{"compound": "MgMnTe2 (magnesium manganese telluride)", "space_group": "P-3m1", "method": "PBEsol", "remark": "not the ground state", "largest spin moment on one atom [μB]": 4.190}
{"compound": "Fe5Ga3Al2", "space_group": "C2/m", "method": "PBE", "density of states at the Fermi level [states/eV per atom]": 0.882, "spin polarisation near the Fermi level [%]": -63.64, "largest spin moment on one atom [μB]": 1.846}
{"compound": "cubic KNbO3", "system": "+2.4% uniaxial strain along [111]", "method": "PET-MAD-S 1.6 (machine-learned potential)", "energy relative to the unstrained cell [meV/atom]": 4.923, "uniaxial stress, positive in tension [GPa]": 5.149}
{"compound": "Zn4SSe2Te", "space_group": "Pmm2", "system": "+1% uniaxial strain along [100]", "method": "PBEsol", "volume [Å³/atom]": 22.9}
{"compound": "Cu5NiSn2", "space_group": "Amm2", "method": "PET-OMat-S (machine-learned potential)", "shear modulus (Hill average) [GPa]": 42.06, "Young's modulus (Hill average) [GPa]": 112.3}
{"compound": "YNbO4 (yttrium niobium oxide)", "space_group": "P2/c", "system": "+2% biaxial strain in the (010) plane, other dimensions held", "method": "RPBE", "energy relative to the unstrained cell [meV/atom]": 11.26, "mean in-plane stress, positive in tension [GPa]": 6.703}
{"compound": "TiTaGeSi3", "space_group": "C222", "system": "-4.5% biaxial strain in the (010) plane", "method": "PBEsol", "theoretical band gap [eV]": 0.00}
{"compound": "WMoO2S2", "space_group": "P-6m2", "method": "PBE+D3(BJ)", "lattice constant a [Å]": 2.971, "lattice constant c [Å]": 11.25, "density [g/cm³]": 7.263, "mean distance to the nearest neighbour [Å]": 2.232, "shortest distance from S to its first shell of neighbours [Å]": 2.377, "longest distance from S to its first shell of neighbours [Å]": 2.377}
{"compound": "ZrSe2 (zirconium selenide)", "system": "nanosheet", "method": "LDA", "theoretical band gap [eV]": 0.29}
{"compound": "AuIn2Sb2 (gold indium antimonide)", "space_group": "P-1", "system": "-1.5% biaxial strain in the (001) plane", "method": "WC", "density of states within about 0.2 eV of the Fermi level [states/eV per atom]": 0.383}
{"compound": "Zr2SnMoTe8 (zirconium tin molybdenum telluride)", "space_group": "P2/m", "method": "PBEsol", "remark": "not the ground state", "net moment [μB/atom]": 0.05}
{"compound": "Ba2ZrSnO6 (barium zirconium tin oxide)", "space_group": "I4/m", "method": "rigid-ion Morse (force field)", "volume [Å³/atom]": 14.4}
{"compound": "VNbO4 (vanadium niobium oxide)", "space_group": "Cmmm", "system": "+3% biaxial strain in the (010) plane, other dimensions held", "method": "PBEsol", "density of states within about 0.2 eV of the Fermi level [states/eV per atom]": 0.602, "spin polarisation near the Fermi level [%]": 86.63, "largest spin moment on one atom [μB]": 1.320, "energy relative to the unstrained cell [meV/atom]": 33.35, "mean in-plane stress, positive in tension [GPa]": 15.60}
{"compound": "InGa6AlN8 (indium gallium aluminum nitride)", "space_group": "P-42m", "system": "+2.4% biaxial strain in the (001) plane", "method": "GFN1-xTB (tight binding)", "volume [Å³/atom]": 13.6}
{"compound": "BaSrLaRuO6", "space_group": "R3", "system": "-1.5% biaxial strain in the (0001) plane", "method": "PBE", "volume [Å³/atom]": 15.4}
{"compound": "ZrCrN2", "space_group": "P-3m1", "method": "r2SCAN", "remark": "not the ground state", "net moment [μB/atom]": 0.62}
{"compound": "Sn2Mo2N5F5", "space_group": "Pm", "system": "+1.5% shear strain between [001] and [010]", "method": "PBEsol", "remark": "doubtful: the cells may differ in a second way, such as a distortion that only some of them made, so their differences needn't come from the stated change", "theoretical band gap [eV]": 0.57}
{"compound": "NaLiAs2Se4", "space_group": "Cm", "system": "+1% uniaxial strain along [010]", "method": "mBJ", "mean electron mass [m_e]": 0.14}
{"compound": "GaB7N8", "space_group": "Imm2", "method": "rev-vdW-DF2", "volume [Å³/atom]": 9.8}
{"compound": "zinc-blende InP", "method": "PBE", "mean electron mass [m_e]": 0.06, "observed": "electron mass 0.078 m_e (298 K)"}
{"compound": "Hf2ZrTaSe8 (hafnium zirconium tantalum selenide)", "space_group": "P2/m", "system": "+1% uniaxial strain along [010]", "method": "r2SCAN+D3(BJ)", "lattice constant a [Å]": 6.378, "lattice constant b [Å]": 3.715, "lattice constant c [Å]": 12.38, "density [g/cm³]": 7.140, "mean distance to the nearest neighbour [Å]": 2.639, "shortest distance from Ta to its first shell of neighbours [Å]": 2.608}
{"compound": "CdZnBr4", "space_group": "P2/m", "method": "rev-vdW-DF2", "energy of formation [eV/atom]": -1.06}
{"compound": "intermetallic MnCo3PbSn3", "space_group": "R3", "method": "optB88-vdW", "remark": "doubtful: it includes the strain energy of another functional's geometry", "energy of formation [eV/atom]": 0.26}
{"compound": "TiVGe2", "space_group": "Cmmm", "method": "SCAN", "density of states within about 0.2 eV of the Fermi level [states/eV per atom]": 0.614, "mean Fermi velocity [10⁵ m/s]": 3.534}
{"compound": "AlGa3As4 (aluminum gallium arsenide)", "space_group": "Cm", "system": "Cm order with 46% unlike pairs", "method": "GFN1-xTB (tight binding)", "energy relative to the Cm order with 42% unlike pairs [meV/atom]": -1.364}
{"compound": "Mg2CdHg2Se5 (magnesium cadmium mercury selenide)", "space_group": "I-4m2", "method": "PBE", "theoretical smallest direct gap [eV]": 0.522}
{"compound": "CaPbTi2O6 (calcium lead titanium oxide)", "space_group": "I4mm", "method": "PBE+U", "remark": "doubtful", "mean electron mass [m_e]": 1.03}
{"compound": "tetragonal Sr2MgWO6", "system": "+1.6% uniaxial strain along [001]", "method": "PBEsol", "energy relative to the unstrained cell [meV/atom]": 1.736, "uniaxial stress, positive in tension [GPa]": 2.929}
{"compound": "HgBa2CuO4 (mercury barium copper oxide)", "space_group": "P4/mmm", "system": "+3% biaxial strain in the (001) plane, other dimensions held", "method": "PBEsol", "density of states within about 0.2 eV of the Fermi level [states/eV per atom]": 0.099, "energy relative to the unstrained cell [meV/atom]": 17.34, "mean in-plane stress, positive in tension [GPa]": 5.103}
{"compound": "Cd3FeCoO6 (cadmium iron cobalt oxide)", "space_group": "R-3c", "method": "PBE+U", "lattice constant a [Å]": 9.703, "lattice constant c [Å]": 10.28}
{"compound": "AsGa3N4", "space_group": "P3m1", "method": "PBE", "remark": "doubtful: the gap is so narrow that the bands may be inverted", "hole mass (harmonic mean over directions) [m_e]": 1.270}
{"compound": "AgSbTe2", "space_group": "P42/mmc", "method": "r2SCAN", "density of states within about 0.4 eV of the Fermi level [states/eV per atom]": 0.431, "energy relative to the P4/mmm structure [meV/atom]": 96.25}